Computed values

compound  system  functional  remark  ¹⁷O quadrupole coupling C_Q (eQV_zz/h) [MHz]
non-crystalline InGaZnO4  O atom (bonded to 1 In and 2 Ga; to 1 In, 2 Ga and 1 Zn without the defect; 2.53 Å from the defect) at an O vacancy holding one H (charge +1; as H on metal; the missing O was bonded to 1 In, 1 Ga and 1 Zn; nearest metals Zn at 1.9 Å, Ga at 2.0 Å, In at 2.2 Å, Ga at 2.6 Å and Ga at 2.9 Å)  HSE06 on r2SCAN geometries  such values missed their lab check; a learned potential made the glass  5.15